Simulation summary

At the r2SCAN+rVV10 level, HgBe2Br6 [C2/c] shows an E_form of -0.92 eV per atom.
At the r2SCAN meta-GGA level, MgPd2Al [P4/mmm] shows an E_form of -0.84 eV per atom.
At the r2SCAN+U level, Mg30CoTiO32 [P4/mmm] shows an E_form of -2.98 eV per atom.
According to r2SCAN meta-GGA, RhPSe [Pmn21] has an E_form of -0.71 eV per atom.
According to r2SCAN+rVV10, RbTlAu2S2 [Amm2] has an E_form of -0.56 eV per atom.
According to r2SCAN meta-GGA, Ag4MgF6 [P4/mnc] has an E_form of -1.82 eV per atom.
At the r2SCAN meta-GGA level, Fe2Ge [P-62m] shows an E_form of 0.04 eV per atom.
At the r2SCAN meta-GGA level, K3AcNb2O8 [P-3m1] shows an E_form of -2.78 eV per atom.